Simulation summary

At the HISS level, K₃OBr in #127 shows a computed lowest direct bandgap of 2.775 eV. According to HSE06 hybrid DFT, the MgFr₂F₄ (100) surface in #139 (d_slab = 10.5 Å) has a computed lowest direct bandgap of 5.826 eV. According to N12-SX, a film, in (110) orientation, of SnCaSr (~11 Å thick) has a computed lowest direct bandgap of 0.847 eV. At the HSE12s level, the ordered Si₀.₅Sn₀.₅ (001) surface in #69 (hydrogen-terminated film, 5.5 Å thick) shows a computed lowest direct bandgap of 1.366 eV. According to TASK, the ordered Cd₀.₇₅Zn₀.₂₅S₀.₅Se₀.₅ (010) surface in #38 (d_slab = 5.3 Å) has a computed lowest direct bandgap of 2.620 eV. At the sX-LDA level, the InSeO₃F (001) surface in #2 (d_slab = 19.6 Å) shows a computed lowest direct bandgap of 4.841 eV. At the HSEsol level, a 2D form of InSbGeTe₄ in #160 (2 layers thick) shows a computed lowest direct bandgap of 0.685 eV. According to HSE06 hybrid DFT, BiSrBS₄ in #12 has a computed lowest direct bandgap of 2.656 eV and a reciprocal of the direction-averaged inverse hole effective mass of 0.604 m_0. At the r2SCAN+rVV10 level, Pb2SnS2Se in P-3m1 shows a computed lowest direct bandgap of 0.213 eV. At the r2SCAN meta-GGA level, the Pb₃SeTe₂ (100) surface in #129 (d_slab = 11.3 Å) shows a computed lowest direct bandgap of 1.016 eV. At the HISS level, VOF₃ (vanadium oxytrifluoride) in #14 shows a computed lowest direct bandgap of 6.397 eV. At the BEEF-vdW level, the La₂NBi (100) surface in #129 (d_slab = 7.2 Å) (remark: doubtful: the gap is so narrow that the bands may be crossed or inverted) shows a computed lowest direct bandgap of 0.026 eV.